Calculated properties

When orthorhombic ZnV2S4 (Ima2, #46) is calculated with r²SCAN, the Zn-projected ⟨ωph⟩ is 152 cm^-1, the V-projected ⟨ωph⟩ is 221 cm^-1 and the S-projected ⟨ωph⟩ is 270 cm^-1.
When CoGe(BO3)2 (R-3) is calculated with r2SCAN+U, the Co-projected ⟨ωph⟩ is 203 cm^-1, the Ge-projected ⟨ωph⟩ is 282 cm^-1, the B-projected ⟨ωph⟩ is 906 cm^-1 and the O-projected ⟨ωph⟩ is 557 cm^-1.